{"formula": "zinc-blende GaAs", "sg": "F-43m", "case": "Hf on Ga's site, neutral, 1 unpaired electron", "xc": "HSE06 hybrid DFT", "remark": "from a small supercell, whose images affect the defect strongly", "distance from Hf to As (the 4 nearest As) [Å]": 2.58}